DFT results

HSE06 ΔSCF on r2SCAN+rVV10 geometries gives a surface Zr atom (bonded to H and 6 O; 0.9 Å below the adsorbate-free surface's top heavy atom; one of 2 alike) beside intact adsorbed SiH4 on clean (-111)-oriented monoclinic ZrO2 surface (adsorbate coverage of 0.75 per nm²) (remark: its lab check passed, but had no case like this; at best metastable, as a reacted form is lower; less sure for a transition metal in a compound) a Zr 3d5/2 core-level shift with respect to the substrate line of -0.16 eV.